DFT results

According to r²SCAN, monoclinic AgLa3O5 in C2/m has a volume of 18.3 Å³ per atom.

At the G0W0 from r²SCAN (with r²SCAN's spin-orbit coupling added) level, SbI5Cl4 in P1 shows a computed least direct gap by G0W0 with spin-orbit coupling of 2.31 eV and a computed excess of the least direct gap over the band gap by G0W0 with spin-orbit coupling of 0.06 eV.

At the r²SCAN level, orthorhombic Cu2Hf in Cmme (no spin) shows a formation energy of -0.13 eV per atom.

At the r²SCAN level, HfFe in Cmcm shows a density of 11.56 g/cm³, an energy above competing phases of 203 meV/atom, a cohesive energy of 5.50 eV/atom and a states at Fermi level of 0.96 per eV per atom.

According to r²SCAN+rVV10, hexagonal Hg3O5Te in P63mc has a computed least direct gap of 1.10 eV.

At the r²SCAN level, the rhombohedral Sc5LiP4S2(0001) surface in R-3m shows a surface energy of 0.54 J/m².

According to r²SCAN, orthorhombic GeN in Pbca has a formation energy of -0.05 eV per atom.

According to r²SCAN+U+rVV10, triclinic VSnGa2O4 in P1 has a formation energy of -1.88 eV per atom.

At the r²SCAN level, tetragonal Au2BaS2 in I41/amd shows a bulk modulus of 39 GPa.

At the r²SCAN+U level, O3-VLiO2 shows a bulk modulus of 129 GPa.

At the r²SCAN level, monoclinic Be2CdO3 in Pm shows a magnetic moment of 0.00 μB per atom.

At the r²SCAN level, monoclinic Al6Mn2Cr6ZrY3C6 in Cm shows a shear modulus of 104 GPa and a Young's modulus of 244 GPa.